Calculated properties

Crystal & System & Method & Remark & Result \\
\hline
a Ge vacancy near the interface of SiO2 on Si0.5Ge0.5(001) strained to Si & 4.9 Å into the Si0.5Ge0.5 from interface 2, at a site bonded to 2 Ge + 2 Si & TASK & one site in one model; not converged with the cell's size; the same calculation in HSE06 missed its lab check & (0/-1) charge transition level above the VBM of Si0.5Ge0.5 0.05 eV \\
Si dangling bond (backed by one Ge, one O and one Si) with As in place of the Si near the interface of HfO2/SiO2 on Si0.5Ge0.5(001) strained to Si & 0.6 Å inside Si0.5Ge0.5 from interface 1, the top Si0.5Ge0.5 (001) surface capped by SiO2 & HSE & one site in one model; a metastable level; this method missed its lab check & (-1/-2) charge transition level above the VBM of Si0.5Ge0.5 0.74 eV \\